[HISS] InGaAlP3 (space group Cmc2_1), (1 1 0) slab, film thickness 3.9 Å: ionization potential (IP) = 6.46 eV
[DFT (LDA)] Cu2ZnSnSeTe3 (space group Cm), (0 1 0) slab, film thickness 4.2 Å: ionization potential (IP) = 5.40 eV
[DFT-r2SCAN] strontium dithionate, Cl-for-S substitution in a sheet, with 12.5% chlorine: ionization potential (IP) = 6.33 eV
[r2SCAN+SOC] Ca3Sc2HfAs6 (space group C2/m), (0 1 0) slab, film thickness 11.8 Å: ionization potential (IP) = 4.17 eV
[HSE06+D3] HfSn2S6 (space group P-31m), ultrathin sheet, 3L: ionization potential (IP) = 7.50 eV
[DFT (LDA)] Na2LiCoH6 (space group Fm-3m), (110) surface, 9.9 Å film: ionization potential (IP) = 4.31 eV
[HSEsol] ZnPS3, ultrathin sheet: ionization potential (IP) = 7.07 eV
[HSE06+D3] ordered HfS1.5Se0.5 (space group Pm), ultrathin sheet, 2L (remark: doubtful): ionization potential (IP) = 6.59 eV
[DFT-PBEsol] WMo2S5Te, ultrathin sheet (remark: doubtful): ionization potential (IP) = 5.26 eV
[r2SCAN+D3(BJ)-ATM] ordered Cd0.25Hg0.75Te (space group R3m), (11-20) slab, film thickness 11.5 Å: ionization potential (IP) = 5.16 eV
[DFT-HSE06] Al3As2Sb (space group P63mc), (10-10) surface, 7.1 Å film: ionization potential (IP) = 5.23 eV
[HSE06+D3] Hf3TiS2Se6 (space group C2/m), ultrathin sheet, 1 ML: ionization potential (IP) = 6.05 eV